Computed values

Ir4Zn2InSn (P4/mmm); r2SCAN; electrons per atom (filled shells, In 5p) 2.5; band centre from the Fermi level (filled shells, In 5p) -4.70 eV; electrons per atom (filled shells, Sn 5s) 1.3; band centre from the Fermi level (filled shells, Sn 5s) -9.35 eV; electrons per atom (filled shells, Sn 5p) 2.8; band centre from the Fermi level (filled shells, Sn 5p) -5.25 eV
Ba2Mn2Bi2O (P63/mmc); r²SCAN+rVV10; electrons per atom (filled shells, Bi 6p) 4.6; band centre from the valence band top (filled shells, Bi 6p) -1.50 eV; electrons per atom (filled shells, O 2p) 5.2; band centre from the valence band top (filled shells, O 2p) -4.04 eV
C16H24N6O8 (P-1); r²SCAN+rVV10; electrons per atom (filled shells, C 2p) 2.6; band centre from the valence band top (filled shells, C 2p) -4.58 eV; electrons per atom (filled shells, H 1s) 0.6; band centre from the valence band top (filled shells, H 1s) -5.40 eV; electrons per atom (filled shells, O 2p) 4.7; band centre from the valence band top (filled shells, O 2p) -3.04 eV
SrAgSBr (R$\bar{3}$m); r²SCAN+rVV10; electrons per atom (filled shells, Ag 4d) 9.9; band centre from the valence band top (filled shells, Ag 4d) -3.05 eV; electrons per atom (filled shells, S 3p) 5.2; band centre from the valence band top (filled shells, S 3p) -2.29 eV; electrons per atom (filled shells, Br 4p) 5.7; band centre from the valence band top (filled shells, Br 4p) -2.20 eV
Rb$_3$K$_2$CuSb$_2$ (R$\bar{3}$m); r²SCAN+rVV10; electrons per atom (filled shells, Rb 4p) 6.0; band centre from the valence band top (filled shells, Rb 4p) -12.51 eV; electrons per atom (filled shells, K 3p) 6.0; band centre from the valence band top (filled shells, K 3p) -14.81 eV; electrons per atom (filled shells, Cu 3d) 9.8; band centre from the valence band top (filled shells, Cu 3d) -1.93 eV
Y4GeTe2Se (P2/m); r²SCAN+rVV10; electrons per atom (filled shells, Te 5s) 1.6; band centre from the Fermi level (filled shells, Te 5s) -12.53 eV; electrons per atom (filled shells, Te 5p) 4.6; band centre from the Fermi level (filled shells, Te 5p) -4.15 eV; electrons per atom (filled shells, Se 4p) 4.6; band centre from the Fermi level (filled shells, Se 4p) -5.06 eV
Ir$_4$PtIn$_5$ (P4/mmm); r2SCAN; electrons per atom (filled shells, Pt 5d) 9.1; band centre from the Fermi level (filled shells, Pt 5d) -3.60 eV; electrons per atom (filled shells, Ir 5d) 8.2; band centre from the Fermi level (filled shells, Ir 5d) -2.58 eV; electrons per atom (filled shells, In 5s) 0.9; band centre from the Fermi level (filled shells, In 5s) -7.24 eV
AgBi(SeO4)2 (I-4); r2SCAN; electrons per atom (filled shells, Ag 4d) 9.9; band centre from the valence band top (filled shells, Ag 4d) -0.81 eV; electrons per atom (filled shells, Bi 6s) 1.9; band centre from the valence band top (filled shells, Bi 6s) -9.30 eV; electrons per atom (filled shells, Bi 6p) 1.2; band centre from the valence band top (filled shells, Bi 6p) -5.50 eV
ScZr5Ga3 (P63/mcm); r2SCAN; electrons per atom (filled shells, Ga 4p) 2.5; band centre from the Fermi level (filled shells, Ga 4p) -2.09 eV
NaCl-type dysprosium monobismuthide; r²SCAN+rVV10; electrons per atom (filled shells, Dy 5d) 2.0; electrons per atom (filled shells, Bi 6s) 1.6; band centre from the Fermi level (filled shells, Bi 6s) -10.88 eV; electrons per atom (filled shells, Bi 6p) 3.8; band centre from the Fermi level (filled shells, Bi 6p) -2.36 eV
Ag₂Sc₂US₆ (#12); r2SCAN; electrons per atom (filled shells, S 3p) 4.7; band centre from the valence band top (filled shells, S 3p) -3.12 eV
La$_4$Rh$_3$Si (Pmm2); r2SCAN; electrons per atom (filled shells, Si 3p) 2.9; band centre from the Fermi level (filled shells, Si 3p) -2.23 eV